Calculated properties

Crystal & Space group & Method & Total magnetic moment per atom [μB per atom] \\
\hline
Al2Be6O9 & P-31m & r²SCAN & 0.00 \\
rock-salt AgCl & - & r2SCAN+rVV10 & 0.00 \\